First-principles data

## orthorhombic BaEr2Se4 in Pnma, no. 62
the study of doping limits (r2SCAN+rVV10, against HSE06's band edges) results
p-type pinning energy relative to the VBM: -0.64 eV
E_CBM − E_pin for n-type doping: -1.02 eV

## Al3AsP2 in Cmc21
the study of doping limits (r2SCAN, against HSE06's band edges) results
p-type pinning energy relative to the VBM: -0.38 eV
E_CBM − E_pin for n-type doping: -0.36 eV
max(n-type doping limit below CBM, p-type doping limit above VBM): -0.36 eV

## hexagonal ordered Ge0.5Si0.5 in P-6m2, no. 187
the study of doping limits (r2SCAN+rVV10, against HSE06's band edges) results
p-type pinning energy relative to the VBM: -1.71 eV
E_CBM − E_pin for n-type doping: -0.59 eV

## trigonal BiIn2AsS2 in P3m1, no. 156
the study of doping limits (r2SCAN+rVV10, against HSE06's band edges) results
p-type pinning energy relative to the VBM: -0.16 eV
E_CBM − E_pin for n-type doping: 0.25 eV

## orthorhombic Zn2PtO4 in Imma, no. 74
the study of doping limits (r2SCAN, against HSE06's band edges) results
p-type pinning energy relative to the VBM: 0.36 eV
E_CBM − E_pin for n-type doping: 0.77 eV
min(n-type doping limit below CBM, p-type doping limit above VBM): 0.36 eV

## bismuthinite (bismuth sulfide)
the study of doping limits (r2SCAN+rVV10, against HSE06's band edges) results
p-type pinning energy relative to the VBM: 0.53 eV
E_CBM − E_pin for n-type doping: 0.07 eV

## monoclinic NaMg2AlTe4 in Pc, no. 7
the study of doping limits (r2SCAN+rVV10, against HSE06's band edges) results
p-type pinning energy relative to the VBM: 1.06 eV
E_CBM − E_pin for n-type doping: 0.78 eV
min(n-type doping limit below CBM, p-type doping limit above VBM): 0.78 eV

## tetragonal lead titanate in P4mm, no. 99
the study of doping limits (r2SCAN, against HSE06's band edges) results
p-type pinning energy relative to the VBM: 0.27 eV
E_CBM − E_pin for n-type doping: 0.56 eV

## rhombohedral NdAl3C3 in R3m, no. 160
the study of doping limits (r2SCAN+rVV10, against HSE06's band edges) results
p-type pinning energy relative to the VBM: 0.64 eV
E_CBM − E_pin for n-type doping: -1.04 eV

## monoclinic CuPS2 in C2/c, no. 15
the study of doping limits (r2SCAN+rVV10, against HSE06's band edges) results
p-type pinning energy relative to the VBM: -0.74 eV
E_CBM − E_pin for n-type doping: 0.97 eV

## cubic Nd2Pd2O7 in Fd-3m, no. 227
the study of doping limits (r2SCAN, against HSE06's band edges) results
p-type pinning energy relative to the VBM: 0.20 eV

## Lu3AuO6 in P-1
the study of doping limits (r2SCAN, against HSE06's band edges) results
p-type pinning energy relative to the VBM: 0.62 eV
E_CBM − E_pin for n-type doping: 0.77 eV